YAl<sub>3</sub>O<sub>6</sub>(100) slab (space group C2/c, #15), film 9.6 angstroms in thickness by r2SCAN meta-GGA → surface energy 2.12 J/m2